At the r²SCAN+U+rVV10 and HSE06 level, CsMnI3 (P63/mmc) shows a frequency of the highest polar LO mode of 179 cm^-1.